At the DFT-LDA level, tin disulfide in I-42d ((100) biaxial strain, ε = -4.5%) shows a lattice constant c of 9.964 Å, a ρ_calc of 4.236 g/cm³, an avg. NN distance rNN of 2.385 Å, a shortest S–neighbor distance in the first coordination shell of 2.384 Å, a longest S–neighbour distance in the first coordination sphere of 2.388 Å and an out-of-plane strain normal to (100) of 4.963 %. As measured, unstrained SnS2 (berndtite, P-3m1) has a density of 4.5 g/cm³ (synthetic).
At the PBE+D2 level, Fe2Co3Cu3 in P4mm (+3.6% biaxial strain in the (001) plane) shows a net magnetization of 1.3 μB/atom.
According to DFT-LDA, ordered WS1.5Se0.5 in P3m1 has a calculated lowest direct bandgap of 1.508 eV.
At the PET-MAD-S 1.6+D3(BJ) (machine-learned potential) level, ordered GaSe0.25S0.75 in P3m1 ((0001) biaxial strain, ε = -0.8%) shows a ΔE vs. the undeformed cell of 1.080 meV per atom and a mean in-plane stress σ∥ (positive = tensile) of -1.172 GPa.
At the PET-OMat-S (machine-learned potential) level, Ge5Pb3 in P3m1 (remark: without LO-TO splitting) shows a highest phonon wavenumber at q = 0 (without LO–TO splitting) of 231 cm⁻¹.
At the r2SCAN+rVV10 level, AsBrMg2 in R3m shows a mean atomic volume of 28 Å^3/atom.
At the DFT (PBEsol) level, Li4Fe3CoO8 in R-3m (+0.5% uniaxial strain along [0001]) shows a mean atomic volume of 9 Å^3/atom.
At the DFT (PBE) level, H2Hf2Pd in I4/mmm ((001) biaxial strain, ε = +1.5%) shows an out-of-plane strain normal to (001) of -2.096 %.